Calculated properties

Compound	Space group	Case	Functional	Remark	Result
Hf3Zr3Ge2N	P-31m	2 + 2 superlattice	PET-MAD-S 1.6 (machine-learned potential)	-	average volume per atom 20.1 A^3/atom
MgCdZnHgSe₄	Pmm2	periodic 1/1 multilayer	vdW-DF-C09	-	electron effective mass 0.08 m_0
SiGeO₄	P2₁	periodic 2/2 multilayer	hybrid DFT (HSE06)	-	D_calc 2.967 g/cc; nearest-neighbor distance averaged over all atoms 1.652 Å; cell length a 5.077 Å; lattice parameter b 5.106 Å; unit cell dimension c 7.113 Å; interaxial angle β in the conventional cell 90.17 degrees
YSiGe	P6/mmm	periodic 3/3 multilayer	DFT (r2SCAN)	-	average volume per atom 20.4 A^3/atom
Fe2RuRhPt2	P4mm	1 + 1 superlattice	DFT (LDA)	not the ground state	average volume per atom 12.8 A^3/atom
GaSe	-	2D sheet, parallel bilayer, Se-on-Se stacking	HSE06+D3	-	theoretical bandgap energy 2.48 eV
Fe4Pt6CoNi	P4/mmm	1 + 1 superlattice	PET-OMat-S (machine-learned potential)	-	C44 105.8 GPa; νH 0.287; polycrystalline longitudinal sound velocity 4.370 km/s; shear sound speed (polycrystalline) 2.389 km/s; θD from the mean sound velocity 330.8 K
NbTiWCo	P4mm	-	WC	-	N(E) within ~0.4 eV of EF 0.926 states/eV per atom
NaLiTiCrSe4	P2	2 + 2 superlattice	DFT-PBEsol	-	spin polarization around the Fermi energy 58.95 %; highest spin moment of any atom 2.924 μB
ScInTe₂	P6̄m2	periodic 4/4 multilayer	DFT-PBEsol	-	N(E) within ~0.4 eV of EF 0.424 states/eV per atom
NiPtGe4	P2/m	1 + 1 superlattice	r²SCAN+rVV10	-	N(E) within ~0.4 eV of EF 0.357 states/eV per atom
Ti₄WRu₃	P4/mmm	-	DFT-PBEsol	-	K0 226 GPa
Ti₂Si	I4/mcm	-	DFT-PBEsol	-	average volume per atom 15.1 A^3/atom
Pb₃SnS₂Te₂	Cm	-	DFT-PBEsol	-	electron effective mass 0.13 m_0
Ta₃Fe	Cmcm	-	hybrid DFT (HSE06)	-	theoretical bandgap energy 0.00 eV
Ca₄Pt₄ZnCd	Pmmn	periodic 2/2 multilayer	r²SCAN+SOC	-	N(E) within ~0.4 eV of EF 0.375 states/eV per atom